First-principles data

1. CsKSiH6 (F-43m), (110) surface, 11.4 Å film: HISS+SOC computed min. direct gap 3.635 eV
2. Zn2SnCdTe4 (I-4), (100)-oriented surface, 9.8 Å slab: HISS+SOC computed min. direct gap 1.430 eV
3. VBaAsO6 (P312), (11-20)-oriented surface, 7.5 Å slab: HISS computed min. direct gap 4.005 eV
4. ZnLaPO (P4/nmm), (100)-oriented surface, 12.0 Å slab: HSE06 computed min. direct gap 1.924 eV; vs experiment: bulk ZnLaPO (P4/nmm): band gap 1.5 eV (approximate)
5. LaCsTe2 (R3m), (11-20)-oriented surface, 4.7 Å slab: HSE06 computed min. direct gap 3.049 eV
6. Ni2TiZrGe2 (R3m): HSE06 computed min. direct gap 1.450 eV
7. Pb4MgS4Se (C2/m), (010)-oriented surface, 8.2 Å slab: HSE06 computed min. direct gap 2.305 eV
8. Ge2Bi2Se5 (P-3m1), 2D form, layer count 1: GW (G0W0@r2SCAN) computed min. direct gap 1.055 eV